Computed values

* Co₃FeO₄ [I222, #23]: r2SCAN+U volumetric mass density 5.13 g/cm³, energy above the convex hull of competing phases 57 meV/atom
* Lu₃CrO₆ [Ia3̄, #206]: r2SCAN+U volumetric mass density 8.69 g/cm³, energy above the convex hull of competing phases 77 meV/atom
* NiZr₂N₂ [I4/mmm, #139]: r2SCAN meta-GGA volumetric mass density 5.80 g/cm³, energy above the convex hull of competing phases 641 meV/atom, cohesive energy per atom 6.03 eV per atom, DOS at the Fermi level 0.54 per eV per atom
* SrCuIO₆ [P312, #149]: r2SCAN+rVV10 volumetric mass density 5.13 g/cm³, energy above the convex hull of competing phases -34 meV/atom, cohesive energy per atom 3.98 eV per atom
* molybdenum tribromide [R3̄, #148]: r2SCAN meta-GGA volumetric mass density 4.67 g/cm³, cohesive energy per atom 3.20 eV per atom; vs lab value: MoBr3 (hexagonal, P63/mcm): density = 4.89 g/cm³ (298 K)
* K₇Ni₄S₂F₇ [Cmmm, #65]: r2SCAN meta-GGA volumetric mass density 3.19 g/cm³, energy above the convex hull of competing phases 56 meV/atom, cohesive energy per atom 3.93 eV per atom, DOS at the Fermi level 0.20 per eV per atom
* NiTa₅S₄ [Aem2, #39]: r2SCAN meta-GGA volumetric mass density 10.47 g/cm³, energy above the convex hull of competing phases 237 meV/atom, cohesive energy per atom 6.30 eV per atom, DOS at the Fermi level 0.62 per eV per atom
* CaCo2MnO6 [P63/m]: r2SCAN meta-GGA volumetric mass density 4.54 g/cm³, energy above the convex hull of competing phases -27 meV/atom, cohesive energy per atom 5.19 eV per atom
* SbN [Pnma]: r2SCAN+rVV10 volumetric mass density 5.96 g/cm³, energy above the convex hull of competing phases 333 meV/atom, cohesive energy per atom 3.49 eV per atom
* SrRu₂As₂ [I4/mmm, #139]: DFT (PBE) volumetric mass density 7.27 g/cm³, energy above the convex hull of competing phases -109 meV/atom, cohesive energy per atom 4.87 eV per atom, DOS at the Fermi level 0.35 per eV per atom
* CdNi(CN)₄ [I4/mmm, #139]: r2SCAN meta-GGA volumetric mass density 2.39 g/cm³, energy above the convex hull of competing phases 332 meV/atom, cohesive energy per atom 5.23 eV per atom
* (NH4)2CoCl6 [I4/m]: r2SCAN+rVV10 volumetric mass density 2.32 g/cm³, energy above the convex hull of competing phases 9 meV/atom, cohesive energy per atom 3.15 eV per atom
* K2B2S3O13 [R32]: r2SCAN meta-GGA volumetric mass density 2.32 g/cm³, energy above the convex hull of competing phases 55 meV/atom, cohesive energy per atom 4.84 eV per atom
* P₂S₆Br₂ [C2, #5]: r2SCAN+D4 volumetric mass density 2.12 g/cm³, energy above the convex hull of competing phases 32 meV/atom
* (PSBr₃)₂(Br₂) [P1̄, #2]: r2SCAN+D4 volumetric mass density 3.20 g/cm³, energy above the convex hull of competing phases 44 meV/atom
* antimony [I4̄3d, #220]: DFT (PBE) volumetric mass density 7.18 g/cm³, energy above the convex hull of competing phases 193 meV/atom, cohesive energy per atom 2.50 eV per atom, DOS at the Fermi level 0.52 per eV per atom; vs lab value: Sb (R-3m): cohesive energy = 2.72 eV per atom (heat of atomization); Sb (phase not stated): density = 6.691 g/cm³ (298 K, compressed)